One CH4 molecule in silicon (amorphous, hydrogenated, 10 at.% H, cell formula H$_{12}$Si$_{108}$) (energetically preferred site in one glass model, centered 2.25 Å from the nearest atom of the unperturbed network, closest approach H–H at 2.07 Å) was studied in r2SCAN on r2SCAN+rVV10 geometries (remark: not checked against measurements; a learned potential made the glass), where its solution energy (from the free gas, negative if bound) equals 0.33 eV.

interstitial Re in amorphous W$_2$N (largest-void insertion with ionic relaxation, mean of the per-site values) was studied in r²SCAN (remark: not checked against measurements; a learned potential made the glass; the glass settled further at some sites), where its solution energy (against bulk Re) equals 0.94 eV.